Computed values

- B6P5As [Cm], neutral As interstitial, 24-atom cell: r2SCAN meta-GGA largest host-atom relaxation distance 1.207 Å
- Ag5Pb2O6 [P-31m, No. 162], neutral boron at an interstitial site (B_i), 26-atom supercell: r2SCAN meta-GGA largest host-atom relaxation distance 1.145 Å
- Ba3InS4Cl [I4/mcm], neutral Li interstitial, 36-atom cell: HSE06 hybrid DFT largest host-atom relaxation distance 0.556 Å
- HfAgZn [P4/nmm, No. 129], neutral hafnium self-interstitial (Hf_i), 24-atom supercell: r2SCAN meta-GGA largest host-atom relaxation distance 2.769 Å
- KCdN3O6 [R3, No. 146], neutral oxygen self-interstitial (O_i), 33-atom supercell: HSE06 hybrid DFT largest host-atom relaxation distance 0.614 Å
- SrRh6Sn3As [P-6m2, No. 187], neutral strontium self-interstitial (Sr_i), 33-atom supercell: r2SCAN meta-GGA largest host-atom relaxation distance 1.301 Å
- Ta4CN [C2/m], neutral N interstitial, 36-atom cell: r2SCAN meta-GGA largest host-atom relaxation distance 0.142 Å
- InGa3Al2P6 [C2], neutral In interstitial, 36-atom cell: r2SCAN meta-GGA largest host-atom relaxation distance 2.376 Å
- Ca3UO6 [R-3, No. 148], neutral hydrogen at an interstitial site (H_i), 40-atom supercell: DFT (PBEsol) largest host-atom relaxation distance 0.316 Å
- Sr2Au4Ga3Al [P-4m2, No. 115], neutral gallium self-interstitial (Ga_i), 30-atom supercell: r2SCAN meta-GGA largest host-atom relaxation distance 2.326 Å
- BaAlGeF [P4/nmm, No. 129], neutral barium self-interstitial (Ba_i), 32-atom supercell: r2SCAN meta-GGA largest host-atom relaxation distance 1.798 Å
- Mg3In2SnO8 [Cm, No. 8], neutral lithium at an interstitial site (Li_i), 28-atom supercell: r2SCAN meta-GGA largest host-atom relaxation distance 0.267 Å
- In4AlPAs4 [Cm, No. 8], neutral argon at an interstitial site (Ar_i), 30-atom supercell: r2SCAN meta-GGA largest host-atom relaxation distance 0.232 Å
- MgHfPt2Bi2 [Fdd2, No. 43], neutral platinum-on-magnesium antisite (PtMg), 24-atom supercell: r2SCAN meta-GGA largest host-atom relaxation distance 0.143 Å
- Sr3PbTe4 [Pmmm, No. 47], neutral tellurium self-interstitial (Te_i), 32-atom supercell: r2SCAN meta-GGA largest host-atom relaxation distance 0.744 Å
- AuCuIn2Sn4 [P3m1, No. 156], neutral indium-on-gold antisite (InAu), 32-atom supercell: DFT (PBEsol) (remark: doubtful: the cell, or its vacuum, may be too small for this result) largest host-atom relaxation distance 0.814 Å
- Nb6InS8 [P3], neutral S interstitial, 30-atom cell: r2SCAN meta-GGA largest host-atom relaxation distance 1.115 Å
- Sc4InN3 [P63/mmc], neutral Sc interstitial, 48-atom cell: r2SCAN meta-GGA largest host-atom relaxation distance 0.918 Å
- Ta4AuC2P [P-6m2], neutral Au vacancy, 32-atom cell: r2SCAN meta-GGA largest host-atom relaxation distance 0.059 Å
- Si4C3Ge [Amm2], neutral Si vacancy (next to 2 C), 32-atom cell: r2SCAN meta-GGA largest host-atom relaxation distance 0.499 Å
- CsFeMo2O8 [P-3, No. 147], neutral cesium self-interstitial (Cs_i), 36-atom supercell: r2SCAN meta-GGA (remark: not the ground state) largest host-atom relaxation distance 0.246 Å
- Nb4AuZnC2 [P-6m2, No. 187], neutral carbon self-interstitial (C_i), 32-atom supercell: r2SCAN meta-GGA largest host-atom relaxation distance 0.185 Å
- YSeF [Pnma], neutral H interstitial, 24-atom cell: DFT (PBEsol) largest host-atom relaxation distance 0.243 Å
- LaRhGa5 [P4/mmm, No. 123], neutral lanthanum self-interstitial (La_i), 28-atom supercell: r2SCAN meta-GGA largest host-atom relaxation distance 0.870 Å
- CsKAgSb [P21/m, No. 11], neutral antimony self-interstitial (Sb_i), 32-atom supercell: r2SCAN meta-GGA largest host-atom relaxation distance 0.757 Å
- LaThPt4Si4 [C2/m], neutral O interstitial, 30-atom cell: r2SCAN meta-GGA largest host-atom relaxation distance 0.502 Å
- CrPd14Ag [P4/mmm], neutral B interstitial, 32-atom cell: DFT (PBEsol) largest host-atom relaxation distance 0.090 Å
- BeCu2I4 [I-42m], neutral I interstitial, 35-atom cell: r2SCAN meta-GGA largest host-atom relaxation distance 1.198 Å
- La4N2O3 [C2/m], neutral O interstitial, 45-atom cell: r2SCAN meta-GGA largest host-atom relaxation distance 0.166 Å
- In5GaN6 [P2, No. 3], neutral hydrogen at an interstitial site (H_i), 24-atom supercell: r2SCAN meta-GGA largest host-atom relaxation distance 0.224 Å
- MgTa2Pd9 [P4/mmm, No. 123], neutral nitrogen at an interstitial site (N_i), 24-atom supercell: r2SCAN meta-GGA largest host-atom relaxation distance 0.131 Å
- EuGa4 [I4/mmm], neutral Ga interstitial, 25-atom cell: DFT (PBEsol) (remark: doubtful: the result may have an error that comes from the set-up or the analysis) largest host-atom relaxation distance 2.252 Å